First-principles data

| Formula | Symmetry | System | Method | Substitution energy [eV] |
|---|---|---|---|---|
| Hf₇ZrN₈ | P1̄ | S_N (site 3 of 4), 1 out of 16 | MACE-MPA-0 (machine-learned potential) | 2.36 |